Simulation summary

formula; functional; longest C-C bond length within the adsorbate [Å]
Hf(N(CH3)2)Cp(NH) adsorbed on Hf/N-terminated HfN(100); rev-vdW-DF2; 1.43